| Compound | Symmetry | Case | Theory | Result |
|---|---|---|---|---|
| 12R-BaFeO3 | - | - | r2SCAN+U | computed band gap Eg 0.00 eV |
| Ca7Ag4Si4 | Immm | (001) surface | DFT-r2SCAN | E_surf 0.53 J/m2 |
| Cl6 Li2 Pd1 | #148 | - | HSE06+D3 | computed band gap Eg 2.82 eV |
| CsPt2Zn2 | I4/mmm | (101) surface | r2SCAN+rVV10 | E_surf 0.78 J/m2 |
| CsPbF3 | R3c | - | DFT-r2SCAN | net magnetization 0.00 μB/atom |
| Be1 P1 S4 Tl1 | #82 | - | r2SCAN+rVV10 | ρ 3.95 g/cm3; energy relative to the most stable decomposition products 13 meV per atom; cohesive energy (E_coh) 3.80 eV atom⁻¹ |
| Si1 Te6 Zn4 | #111 | H interstitial (H_i) | r2SCAN+rVV10, against HSE06's band edges | donor level below the CBM 0.68 eV; acceptor level above the VBM 0.87 eV; depth of the defect's deepest level from the nearer band edge 0.68 eV |
| Cl6 In1 Li1 Tl2 | #87 | - | r2SCAN+rVV10 | volume per atom 24.9 Å3/atom |
| Bi2 O6 Pb1 | #162 | - | DFT-r2SCAN | volume per atom 16.1 Å3/atom |
| RaNi12B6 | Cmc21 | - | DFT-r2SCAN | volume per atom 10.6 Å3/atom |
| NbAsS2 | R-3m | - | DFT-r2SCAN | volume per atom 21.9 Å3/atom |
| Ag2 Al1 Sc1 | #225 | - | r2SCAN+rVV10 | ΔHf -0.33 eV atom⁻¹ |
| defect in Si with 1 extra C and 2 extra Si (q = +2, structure 207982) | - | - | Our DFT code (PBEsol) | net change in energy since the start 0.21 eV |
| F6 Rb2 Se1 | #225 | - | DFT-HSE06 | computed minimum direct energy gap 5.75 eV |
| As3 Cs1 Zr2 | #164 | - | DFT-r2SCAN | ΔHf -1.06 eV atom⁻¹ |
| cubic double perovskite Ba2BiSbO6 | - | - | DFT-HSE06 | computed band gap Eg 2.70 eV |
| NaSrRhSi | P4/nmm | - | r2SCAN+rVV10 | ρ 3.61 g/cm3; cohesive energy (E_coh) 4.06 eV atom⁻¹; density of states at the Fermi level 0.31 per eV per atom |
| Ga1 Nd1 O4 Sr1 | #107 | - | DFT-r2SCAN | ΔHf -2.96 eV atom⁻¹ |
| orthorhombic yttrium monoaluminate | - | - | DFT-HSE06 | computed minimum direct energy gap 7.36 eV |
| HfO2: monoclinic HfO2 with 1 N and 1 H added, structure a4138f | - | - | DFT-r2SCAN | net change in energy since the start -0.23 eV |
| KAuF6 (potassium hexafluoroaurate(V)) | #166 | - | r2SCAN+rVV10 | ΔHf -1.72 eV atom⁻¹ |
| Ca1 Pd2 Sc1 | #225 | - | DFT-PBE | net magnetization 0.00 μB/atom |
| SrRuP | P4/nmm | (001) surface | r2SCAN+rVV10 | E_surf 0.49 J/m2 |
| B2 Na1 Nb1 O6 | #4 | - | DFT-r2SCAN | stabilization energy due to electron self-trapping 0.87 eV; electron polaron level below the CBM 1.89 eV; depth of the self-trapped electron level on Nb 1.89 eV |
| Cs3 S5 | #1 | - | DFT-HSE06 | computed minimum direct energy gap 2.55 eV |
| Bi1 Sn5 U2 | #47 | - | DFT-r2SCAN | maximum magnetic moment on an individual atom 2.58 μ_B; saturation magnetisation μ_0M_s 0.00 T; magnitude of the spin polarization at the Fermi level 0.0 %; energy change from FM to the most stable non-FM ordering -102 meV per magnetic atom |
| B2 O6 Pb3 | #12 | - | vdW-DF3-opt2 | volume per atom 15.1 Å3/atom |
| Al3 C1 N3 Si1 | #156 | - | DFT-r2SCAN | ρ 3.26 g/cm3; energy relative to the most stable decomposition products 25 meV per atom; cohesive energy (E_coh) 5.96 eV atom⁻¹ |
| RbHS (rubidium bisulfide) | #62 | - | DFT-r2SCAN | ρ 2.47 g/cm3; energy relative to the most stable decomposition products -149 meV per atom; cohesive energy (E_coh) 2.92 eV atom⁻¹ |
| Ca1 Ir2 Si2 | #139 | - | DFT-r2SCAN | volume per atom 16.7 Å3/atom |
| Ag2 Br3 I1 Zn1 | #166 | ion: Ag, by: vacancy, directions: 3 | r2SCAN+rVV10 (on a learned potential's structures, which DFT didn't relax again where its forces were small, with any size correction from that potential's own relaxations) | 3D percolation barrier for vacancy-mediated Ag migration 0.16 eV |
| Al5Ga31N36:Mg | - | - | VASP (HSE06 on PBE+U geometries) | defect level above the VBM 0.4023 eV; log₁₀ of the hole capture coefficient Cp -4.58 cm³/s; energy of the luminescence band 2.83 eV; radiative Cn 0.729 10⁻¹³ cm³/s |